With LAK, we obtain for moschelite (HgI) (I4/mmm) (uniaxial strain ∥ [100]: +0.75%) a conduction-band effective mass of 0.21 m₀.
Calculations on monoclinic SiO2 (C2/c) with PBEsol+D3 (remark: doubtful: it relaxed to a cell whose proportions differ from the given one's by over 8%) yield a conduction-band effective mass of 0.71 m₀. Experiment gives SiO2 (amorphous) an electron mass of 0.5 m_e (film, tunnelling effective mass, thermally grown thin oxide, Fowler-Nordheim tunnelling).
Calculations on TiO2(B) (C2/m) (+3.6% strain along [001], no Poisson relaxation) with GFN1-xTB (tight binding) (remark: doubtful) yield a conduction-band effective mass of 2.55 m₀. In the lab, unstrained TiO2 (anatase, I41/amd) shows an electron mass of 1 m_e (smallest effective mass, slightly oxygen-deficient).
With r2SCAN meta-GGA, we obtain for trigonal GaAl2N3 (P3m1) (under +3% shear between [11-20] and [1-100]) a conduction-band effective mass of 0.26 m₀.
With DFT (PBE), we obtain for monoclinic Ga3AlN4 (Pm) ((001) in-plane biaxial strain of -2.25%) a conduction-band effective mass of 0.21 m₀.
With WC, we obtain for trigonal BaCd2P2 (P-3m1) a conduction-band effective mass of 0.06 m₀.
Calculations on Ti5SiN8 (F-43m) with DFT (PBEsol) yield a conduction-band effective mass of 0.24 m₀.
With MS2, we obtain for Pb2HfTiO6 (Pmm2) (+1.6% biaxial strain in the (001) plane, other dimensions held) a conduction-band effective mass of 0.32 m₀.
Calculations on monoclinic Lu2Pb2O7 (C2/m) with DFT (PBEsol) yield a conduction-band effective mass of 0.30 m₀.
Calculations on orthorhombic LaYAl2O6 (Imm2) with r2SCAN meta-GGA yield a conduction-band effective mass of 0.78 m₀.
Calculations on rhombohedral Ga4InN5 (R-3m) ((0001) in-plane biaxial strain of -0.5%) with DFT (PBEsol) yield a conduction-band effective mass of 0.23 m₀.
With r2SCAN meta-GGA, we obtain for trigonal Ga2Al3BN6 (P3m1) a conduction-band effective mass of 0.34 m₀.
Calculations on cubic KNaSbNbO6 (F-43m) (biaxially strained by +3% in the (110) plane, cell otherwise fixed) with DFT (PBEsol) (remark: doubtful) yield a conduction-band effective mass of 0.33 m₀.
With optB88-vdW, we obtain for trigonal W2Mo2Se3Te5 (P3m1) (uniaxial strain ∥ [0001]: +1%) a conduction-band effective mass of 0.47 m₀.
With r2SCAN meta-GGA, we obtain for Zn7S6Se (Imm2) (-1% biaxial strain in the (001) plane) a conduction-band effective mass of 0.19 m₀.
Calculations on Pb2BiTaO6 (Amm2) with r2SCAN meta-GGA yield a conduction-band effective mass of 0.56 m₀.
Calculations on YAlPAs (R3m) with SCAN yield a conduction-band effective mass of 0.62 m₀.
With DFT (PBE), we obtain for monoclinic Sn2HfGeN4 (Cm) a conduction-band effective mass of 0.52 m₀.
With DFT (PBEsol), we obtain for a free-standing 2D crystal of AgBP2S6 (in-plane strain: -1.5%, biaxial) (remark: doubtful) a conduction-band effective mass of 0.69 m₀.
Calculations on monoclinic RbAu3S2 (C2/m) (uniaxial strain ∥ [010]: -1.5%) with r2SCAN meta-GGA yield a conduction-band effective mass of 0.40 m₀.
Calculations on tetragonal Al4Sb2AsP (P-42m) with DFT (PBE) yield a conduction-band effective mass of 0.14 m₀.
With r2SCAN meta-GGA, we obtain for monoclinic Al2Zr2O7 (C2/m) (under 4 GPa pressure) a conduction-band effective mass of 1.29 m₀.
With r²SCAN+D3(BJ), we obtain for WMoSe3Te (P3m1) (-1.2% biaxial strain in the (0001) plane) (remark: doubtful) a conduction-band effective mass of 0.60 m₀.
With DFT-LDA, we obtain for rhombohedral RbPF6 (R-3) a conduction-band effective mass of 0.57 m₀.